Calculated properties

compound	space group	case	method	remark	result
hexagonal lanthanum oxide	-	Sb<sub>La</sub> center, net spin 1 μB at charge -1 and 0 μB at charge -2, in a metastable form at charge -2	HISS	one charge is never the lowest (negative U); the host also self-traps holes; such barriers missed their lab check, and real ones can be far lower	Marcus capture barrier (hole capture at charge -2) 1.72 eV
baddeleyite (zirconia)	-	Se<sub>O</sub> center, on the O site with 3 Zr neighbours at a mean 2.09 Å, net spin 0 μB at charge +2 and 1 μB at charge +1, in a metastable form at charge +2	DFT-r2SCAN	it has rearranged away from the named sites; one charge is never the lowest (negative U); such barriers missed their lab check, and real ones can be far lower	Marcus capture barrier (electron capture at charge +2) 0.04 eV
zinc selenide (ZnSe)	-	Pb<sub>Zn</sub> center, net spin 0 μB at charge +2 and 1 μB at charge +1	HISS	such barriers missed their lab check, and real ones can be far lower	Marcus capture barrier (electron capture at charge +2) 1.65 eV; classical capture barrier from the configuration-coordinate curves (hole capture at charge +1) 0.04 eV; Marcus capture barrier (hole capture at charge +1) 0.02 eV
3C-silicon carbide	F-43m	Zn<sub>Si</sub> center, net spin 3 μB at charge +1 and 2 μB at charge 0	DFT-r2SCAN	the carrier changes its orbital on the way; such barriers missed their lab check, and real ones can be far lower	Marcus capture barrier (electron capture at charge +1) 2.41 eV; classical capture barrier from the configuration-coordinate curves (hole capture at charge 0) 0.01 eV; Marcus capture barrier (hole capture at charge 0) 0.01 eV
magnesium oxide (MgO)	-	Mn<sub>Mg</sub> center, net spin 4 μB at charge +1 and 5 μB at charge 0	DFT-r2SCAN	such barriers missed their lab check, and real ones can be far lower	Marcus capture barrier (electron capture at charge +1) 0.58 eV; Marcus capture barrier (hole capture at charge 0) 0.07 eV
silicon (Si)	-	Pt<sub>Si</sub>–Al<sub>Si</sub> center, net spin 1 μB at charge 0 and 0 μB at charge -1	DD-r2SCAN	the spin is unsure; such barriers missed their lab check, and real ones can be far lower	Marcus capture barrier (electron capture at charge 0) 0.19 eV; Marcus capture barrier (hole capture at charge -1) 0.40 eV
cubic diamond (carbon)	-	V<sub>C</sub>–B<sub>C</sub> center, net spin 1 μB at charge -2 and 0 μB at charge -3	DFT-r2SCAN	the pair isn't bound at some charges; an unsure charge correction; one charge would lose its carrier to a band; the carrier changes its orbital on the way; such barriers missed their lab check, and real ones can be far lower	Marcus capture barrier (electron capture at charge -2) 0.23 eV
bixbyite In2O3	Ia-3	Sn on In's site next to a vacancy of In, on the In site with 6 O neighbours at a mean 2.18 Å and the In site with 6 O neighbours at a mean 2.19 Å, net spin 2 μB at charge +2 and 1 μB at charge +1	DFT-HSE06	the carrier changes its orbital on the way; the host also self-traps holes; such barriers missed their lab check, and real ones can be far lower	Marcus capture barrier (hole capture at charge +1) 0.04 eV
tetragonal strontium titanate	-	Ag<sub>Ti</sub> center, net spin 2 μB at charge -1 and 1 μB at charge -2	DFT-HSE06	the carrier changes its orbital on the way; depends on the cell's size; may include a distortion of the host itself; such barriers missed their lab check, and real ones can be far lower	Marcus capture barrier (electron capture at charge -1) 0.16 eV; classical capture barrier from the configuration-coordinate curves (hole capture at charge -2) 0.08 eV; Marcus capture barrier (hole capture at charge -2) 0.06 eV
β-gallium oxide	C2/m	V<sub>Ga</sub>–Hf<sub>Ga</sub> center, on the Ga site with 4 O neighbours at a mean 1.84 Å and the Ga site with 4 O neighbours at a mean 1.84 Å, net spin 1 μB at charge -1 and 0 μB at charge -2, in a metastable form at charge -1	DD-r2SCAN	it has rearranged away from the named sites; one charge is never the lowest (negative U); the host also self-traps holes; such barriers missed their lab check, and real ones can be far lower	Marcus capture barrier (hole capture at charge -2) 0.14 eV
rutile titanium dioxide	P4<sub>2</sub>/mnm	Ru<sub>Ti</sub> center, net spin 2 μB at charge 0 and 1 μB at charge -1	DFT-r2SCAN	depends on the cell's size; such barriers missed their lab check, and real ones can be far lower	Marcus capture barrier (electron capture at charge 0) 0.00 eV
cubic yttrium oxide	Ia-3	Co<sub>Y</sub> center, on the Y site with 6 O neighbours at a mean 2.28 Å, net spin 6 μB at charge +2 and 5 μB at charge +1, in a metastable form at charge +1	DFT-HSE06	the same atoms are lower as another defect; the spin is unsure; a lower electronic state was found; the carrier changes its orbital on the way; the host also self-traps holes; such barriers missed their lab check, and real ones can be far lower	Marcus capture barrier (hole capture at charge +1) 0.05 eV
HfZrO4	Pc	W on Hf's site next to interstitial H, net spin 1 μB at charge 0 and 2 μB at charge -1, in a metastable form at charge -1	DFT-HSE06	the carrier changes its orbital on the way; the host also self-traps holes; such barriers missed their lab check, and real ones can be far lower	Marcus capture barrier (hole capture at charge -1) 1.28 eV
IGZO (InGaZnO<sub>4</sub>)	P2/m	V<sub>Zn</sub>–Al<sub>Ga</sub> center, with its cations ordered, net spin 0 μB at charge 0 and 1 μB at charge -1, in a metastable form at charge 0	DD-r2SCAN	one charge is never the lowest (negative U); may be a broken-symmetry spin state; such barriers missed their lab check, and real ones can be far lower	Marcus capture barrier (electron capture at charge 0) 0.39 eV; Marcus capture barrier (hole capture at charge -1) 0.01 eV